low-density amorphous structure of InGaZnO4 at 5.53 grams per cubic centimetre, O atom (bonded to 1 Ga and 2 Zn; 1.88 Å from the defect) at an O vacancy holding two H (charge +2; as one H on metal and a hydroxyl; the missing O was bonded to 4 In; nearest metals In at 2.3 Å, In at 2.3 Å, In at 2.3 Å, In at 2.6 Å and Ga at 3.6 Å) / LAK on r²SCAN geometries (remark: such values missed their lab check; a learned potential made the glass; the sign means little, as η is near 1) / C_Q (e²qQ/h) of ¹⁷O -2.80 MHz
amorphous indium gallium zinc oxide with an atomic ratio of In:Ga:Zn = 5:1:6, O atom (bonded to 1 In and 3 Zn at 2.00 to 2.17 Å), non-defective cell, melt-quench realization 2 / r²SCAN (remark: such values missed their lab check; a learned potential made the glass) / C_Q (e²qQ/h) of ¹⁷O 1.84 MHz / EFG tensor asymmetry 0.56
amorphous indium gallium zinc oxide with an atomic ratio of In:Ga:Zn = 3:1:2, O atom (bonded to 2 In and 2 Zn; 3.33 Å from the defect) at an O vacancy holding one H (charge +1; as H on metal; the missing O was bonded to 3 In and 1 Zn; nearest metals Zn at 2.0 Å, In at 2.2 Å, In at 2.5 Å, In at 2.5 Å and In at 3.6 Å) / r²SCAN (remark: such values missed their lab check; a learned potential made the glass) / C_Q (e²qQ/h) of ¹⁷O -2.49 MHz / EFG tensor asymmetry 0.75
indium zinc oxide (amorphous, 2 In per 1 Zn), O atom (bonded to 2 In and 1 Zn; to 2 In and 2 Zn without the defect; 2.41 Å from the defect) at an O vacancy (charge +2; the missing O was bonded to 3 In and 1 Zn; nearest metals In at 2.1 Å, In at 2.2 Å, Zn at 2.3 Å, In at 2.7 Å and Zn at 3.2 Å) / LAK on r²SCAN geometries (remark: such values missed their lab check; a learned potential made the glass; includes a lasting rearrangement of the glass) / C_Q (e²qQ/h) of ¹⁷O 5.89 MHz